First-principles data

LAK on r2SCAN geometries gives a Ga atom (bonded to 4 O at 1.84 Å) in amorphous gallium zinc oxide with an atomic Ga:Zn ratio of 5:1 (pristine structure from quench run 5) (remark: such values missed their lab check; a learned potential made the glass) a C_Q (e²qQ/h) of ⁷¹Ga of -19.2 MHz.
HSE06 hybrid DFT predicts that a defect pair of gallium-site silicon and gallium-site zinc in ZB gallium arsenide (lowest formation energy configuration for each q) has a lowest principal value of the force dipole tensor at defect charge q = 0 (positive when it dilates the crystal) of -2.1 eV, a middle principal value of the elastic dipole tensor Pij at q = 0 (positive = expands the crystal) of -1.9 eV and a largest principal value of the elastic dipole tensor in charge state 0 (positive for lattice expansion) of -1.7 eV.
r2SCAN+rVV10 gives amorphous Si2N2O with 1.7 NH2, 3.4 OH and 3.4 NH per nm², after adsorbing 3.4 HF per nm² (1.18 nm² cell) (remark: a rebuilt layer, which a real surface needn't reach; one patch of a glass that a learned potential made; the starting surface has a lower form) a change in the vacuum level from the unmodified surface, with potentials aligned deep in the slab of -0.20 eV.
rev-vdW-DF2 gives CH3CHCH3* dissociating to CH3CCH3* + H* on Al/Cu-terminated θ-CuAl2(101) (remark: this method missed its lab check) an activation energy from the adsorbed reactant of 1.26 eV.
r2SCAN molecular dynamics gives one impact of a neutral 50 eV Ar atom on free sheet of graphene (target at 0 K, bombarded at 55° to the normal, line of incidence 1.92 and 1.27 Å from two C atoms in the top surface plane, depth zero at the highest host atom, negative on the vacuum side) (remark: one trajectory, not a mean) an E_kin of the slab at 0.8 fs of 0.00 eV, an E_kin of the slab at 5 fs of 0.00 eV, an E_kin of the slab at 9.2 fs of 0.00 eV, an E_kin of the slab at 13.4 fs of 0.02 eV, an E_kin of the slab at 17.6 fs of 0.18 eV and an E_kin of the slab at 21.9 fs of 1.07 eV.
PBEsol ΔSCF on r2SCAN+rVV10 geometries gives a surface Pt atom (bonded to 2 H and 9 Pt; 0.1 Å above the adsorbate-free surface's top heavy atom; one of 2 alike) beside reacted SiH3(NiPr2) (split into C6H14NSi (on Pt) and 3 × H (on Pt)) on bare Pt(111) surface (adsorbed at an areal density of 0.94/nm²) (remark: its lab check passed, but had no case like this; other products may be lower) a Pt 4f7/2 core-level binding energy relative to EF (calibrated against one experimental peak) of 70.97 eV and a Pt 4f7/2 chemical shift referenced to the substrate's own Pt 4f7/2 line of -0.10 eV.
HSE06-D3(BJ)//r2SCAN+rVV10 gives the reaction Ga(CH3)3(g) + H* → Ga(CH3)2* + CH4(g) (exchange with a surface group; the molecule's C atom bonds to the surface group's H atom, and the rest of the molecule stays on the surface) at a surface N adatom on N-adatom 2×2 surface of GaN(0001), covered with H (slab model with a 1.05 nm² lateral cell) (remark: not checked against measurements; a lower path may exist) an Ea (relative to the adsorbed state) of 1.19 eV and an energetic span δE, max(Ej − Ei) with state j after state i, desorption included of 1.19 eV.
ωB97X-D3(BJ) gives gaseous RuH(iPr-amd)(CO)2⁺ (doublet, cation of: dicarbonyl(N,N'-diisopropylacetamidinato)hydridoruthenium) a centre-to-ligand Ru–H distance of 1.536 Å, a minimum Ru–N distance between central atom and ligand of 2.091 Å, a longest center-to-ligand Ru–N distance of 2.108 Å, a centre-to-ligand Ru–C distance of 1.901 Å, a carbon–ruthenium–carbon angle of 89 deg and a minimum bond angle θ(C–Ru–H) of 85 deg.
PBEsol on HSE06 geometries predicts that boron-site nickel in c-boron nitride (charge state +1, S = 1, approximately Cs symmetry) has a N↑ − N↓ summed over all B atoms of 0.08 electrons, a N↑ − N↓ summed over all N atoms of 0.90 electrons and a N↑ − N↓ summed over all Ni atoms of 1.03 electrons.
r2SCAN meta-GGA gives As-substituted InSb (F-43m, 3.12% As occupancy on the Sb site, 4.5×10²⁰ cm⁻³) (periodic doping, neutral charge state, lattice vectors held at pristine r2SCAN+rVV10 values, SOC off) (remark: not checked against measurements) a dopant scattering strength for electrons 0.74 eV from the band edge at scattering vector 0.83 Å⁻¹, as rms matrix element times cell volume of 120 eV Å³.
r2SCAN meta-GGA predicts that a defect pair of hafnium-site silicon and hafnium-site strontium in ordered Hf0.5Zr0.5O2 [Pc] (polar orthorhombic phase, Hf and Zr in alternate (001) planes, charge -2, C1 symmetry, atom: the defect's Si, with 4 O as neighbours) has an Einstein wavenumber ν̃_E in the stiffest direction with the remaining atoms held fixed of 626 cm-1, an Einstein wavenumber along the intermediate principal axis (all other atoms fixed) of 576 cm-1 and an Einstein-oscillator wavenumber ν̃_E for one atom vibrating along its axis of smallest force constant in an otherwise rigid lattice of 531 cm-1.
r2SCAN + harmonic transition-state theory gives an O vacancy near the interface of orthorhombic HfO2(100) on amorphous SiO2 (5.0 Å into the amorphous SiO2 from interface 1, total charge 0, reaction: Si-Si + a free H atom → Si• + H-Si, or a bridge of H) (remark: one path at one site in one model; an end point may not be fully relaxed; may include a change elsewhere in the stack; only H's modes are counted; no tunnelling; not checked against measurements) a kr,H/kr,D at 125 °C of 4.3 and a kr,H/kr,D at 400 °C of 2.3.
optB88-vdW//rev-vdW-DF2 predicts that SiH4* → SiH3* + H* on Ru(0001) already carrying 11.8 × 10¹⁴ F adatoms/cm² (slab area 1.02 × 10⁻¹⁴ cm² per cell) (remark: the same calculation in rev-vdW-DF2 missed its lab check on clean surfaces' barriers; the barrier may be too high, as the path starts above the reactants' lowest state; the layer rearranges into a higher form than its reference, and a lower one may exist; a lower path, on which other bonds change too, may exist; the barrier may be too low, as DFT didn't follow the whole path; any barrier to entering the layer is left out) has an apparent activation energy relative to the gas-phase reactant of 0.06 eV.
r2SCAN+rVV10 gives the reaction Si-O + H2S → Si-SH + H-O of one molecule with one Si-O bond in porous organosilicate glass (SiCOH) with two methyl groups to three Si (modelled as Si27C18O45H54) (at one 1.62 Å bond picked as typical, with the attacked Si bonded to 3 O and 1 C, and the leaving O to 2 Si at an angle of 141° to the bond, at the transition state) (remark: the glass is a bond-switching model) a Bader charge on the attacked Si atom of 3.00 e, a partial charge (Bader) on the leaving O of -1.54 e, a q_Bader(S of the molecule) of -0.54 e and a Bader charge on the transferred H atom of 0.63 e.
PBEsol on HSE06 geometries predicts that a defect pair of gallium-site magnesium and a phosphorus-site vacancy in 3C-gallium phosphide (charge +1, spin 1/2, about C3v symmetry, nucleus: P with 3 Ga at 2.32 to 2.35 Å and 1 Mg at 2.46 Å, 4.65 Å from the atom with the most spin, mean of 3 alike) (remark: this charge is never the stable one) has a net spin within the atom's Voronoi cell of 0.012 electrons.
DFT-LDA predicts that polar orthorhombic (Pca21) Hf0.5Zr0.5O2 with Sc on 12.5% of the cation sites and compensating vacancies on 3.12% of the O sites ((111) film at 0% biaxial strain, one quasi-random Hf14Zr14Sc4O62 cell, uniform polarization reversal through the tetragonal structure) (remark: not checked against measurements) has an energy barrier for polarization reversal of 19.1 meV per formula unit, an end-point energy difference of the switching path (final minus initial) at fixed dopant arrangement of 8.9 meV per formula unit and a Psp (half the switching charge along c) of 41.5 μC/cm².